First-principles data

| Formula | Symmetry | Theory | D(E_F) [per eV per atom] |
|---|---|---|---|
| Ac3Cu2RuO9 (actinium copper ruthenium oxide) | No. 12 | r2SCAN+U | 0.051 |
| La2Pd2Ge (lanthanum palladium germanide) | No. 71 | DFT (r2SCAN) | 0.26 |
| AgAu6Zn6 | P6/mmm | DFT (r2SCAN) | 0.27 |
| LaCo2Al2B (lanthanum cobalt aluminum boride) | No. 123 | DFT (r2SCAN) | 0.42 |
| Mg2Ni3Ga | P63/mmc | DFT (r2SCAN) | 0.45 |
| Hg5Te4Se | R3m | r2SCAN+rVV10 | 0.013 |
| Co2GaAl | Fm-3m | DFT (r2SCAN) | 0.21 |
| Sr2MnAlTe5 (strontium manganese aluminum telluride) | No. 36 | r2SCAN+rVV10 | 0.21 |
| Mg4Rh7Ge6 (magnesium rhodium germanide) | No. 229 | DFT (r2SCAN) | 0.42 |
| Mg2HfSn intermetallic | No. 123 | DFT (r2SCAN) | 0.41 |
| NaAlGe (sodium aluminum germanide) | No. 129 | DFT (r2SCAN) | 0.10 |
| Nb2Fe3Pt intermetallic | No. 194 | DFT (r2SCAN) | 1.11 |
| Ba4BiBr3 (barium bismuth bromide) | No. 65 | r2SCAN+rVV10 | 0.49 |
| Sc2PdAl3 intermetallic | No. 166 | DFT (r2SCAN) | 0.63 |
| Ag2InGa2 intermetallic | No. 12 | DFT (r2SCAN) | 0.31 |
| Sr5Ag2Sn intermetallic | No. 140 | DFT (r2SCAN) | 0.50 |
| YSc6Zr2 intermetallic | No. 187 | DFT (r2SCAN) | 0.86 |
| Sr3PtAu3 intermetallic | No. 12 | DFT (r2SCAN) | 0.37 |
| Mg4Ga5Al2 intermetallic | No. 10 | DFT (r2SCAN) | 0.38 |
| YNi3Ga2 intermetallic | No. 65 | DFT (r2SCAN) | 0.72 |
| Sr2NiPt3Al4 | P-4m2 | DFT (r2SCAN) | 0.49 |
| Mg2Pd9Sb (magnesium palladium antimonide) | No. 123 | DFT (r2SCAN) | 0.82 |
| Mg3IrAg2In3 intermetallic | No. 189 | DFT (r2SCAN) | 0.29 |
| Cu2C2N3H2Cl2 | No. 74 | DFT (r2SCAN) | 0.057 |